Calculated properties

r2SCAN predicts that monoclinic Ru₂RhPt₆ [C2/m] has a plasma energy of 5.83 eV, a Fermi velocity vF (rms) of 3.73 ×10⁵ m/s, a resistivity–mean free path product (ρλ) of 6.29 ×10⁻¹⁶ Ω m², a lowest Drude plasma frequency of 5.30 eV, a maximum plasma frequency of 6.57 eV and a resistivity scaling figure of merit ρλ for the best axis of 4.94 ×10⁻¹⁶ Ω m².

r2SCAN gives rhombohedral SrCaAu₄Zn₂ [R3̄m] a Sr 4d partial density of states at the Fermi level per eV per Sr atom of 0.47, a Ca 3d partial density of states at the Fermi level per eV per Ca atom of 0.31, an Au 5d partial density of states at the Fermi level per eV per Au atom of 0.050 and a Zn 3d partial density of states at the Fermi level per eV per Zn atom of 0.005.

r2SCAN shifted to the HSE06 gap predicts that tetragonal La₂ReO₅ [I4/m] has a long-wavelength limit of the optical refractive index n∞ of 2.28, a high-frequency dielectric constant of 5.19, a RI at 589 nm of 2.42, a birefringence Δn at long wavelengths of 0.172, a double refraction for 589 nm light of 0.197 and a lowest photon energy with direct absorption coefficient α_dir ≥ 1 μm⁻¹ of 2.19 eV.

r2SCAN gives orthorhombic LiBaTl₄ [Cmcm] a ⟨V_Bader⟩(Li) of 3.9 Å3, a ⟨V_Bader⟩(Ba) of 29.4 Å3 and a ⟨V_Bader⟩(Tl) of 35.0 Å3.

r2SCAN+rVV10 gives rhombohedral La₂RhTe [R3̄m] an ε2^inter(3 eV) of 13 and an ε2^inter(5 eV) of 9.1.

r2SCAN gives monoclinic Cu₅Sn₂S₇ [Cc] a first-neighbor distance r(Cu–S) of 2.27 Å and a first-neighbor distance r(Sn–S) of 2.42 Å.

r2SCAN gives cubic Hf₃Si [Pm3̄n] an EFG tensor eigenvalue Vzz for Hf of 24.1 ×10²¹ V/m², a Hf quadrupolar asymmetry parameter ηQ of 0.00, a Hf quadrupolar coupling constant CQ (absolute value) of 1965 MHz, a highest Hf NQR frequency of 421 MHz and an EFG tensor eigenvalue Vzz for Si of 0.00 ×10²¹ V/m².

r2SCAN+U predicts that Ba3Cr(BO3)3 [R-3] has a formation energy of -3.0 eV/atom.

r2SCAN+rVV10 gives monoclinic C₁₄H₁₀Au₂CuN₆ [P2₁/c] a Cu magnetic moment of 0.68 Bohr magnetons.

r2SCAN+rVV10 shifted to the HSE06 gap gives monoclinic C₁₂H₁₁ClO [Cc] a long-wavelength limit of the optical refractive index n∞ of 1.90, a high-frequency dielectric constant of 3.61, a RI at 589 nm of 2.02, a birefringence Δn at long wavelengths of 0.494, a double refraction for 589 nm light of 0.642 and a reciprocal dispersive power of 7.4.

r2SCAN+U gives Li4MnCr3O8 [C2/m] a formation energy relative to the convex hull of 16 meV per atom and a mass density of 4.31 g/cm3.

r2SCAN predicts that Y2SiSe [R-3m] has an atomic volume of 25 A^3/atom.